Computed values

Crystal & Symmetry & Case & Functional & Remark & Highest optical phonon frequency at Γ [cm⁻¹] \\
\hline
As1 Ir1 Te1 & Pmn2$_1$ & biaxial ε$_∥$ = +2%, (100) plane & DFT-PBEsol & without LO-TO splitting & 255 \\
Mn1 Pd7 & Fm-3m & lattice parameters set to MnFe$_7$ values & hybrid DFT (HSE06) & without LO-TO splitting & 305 \\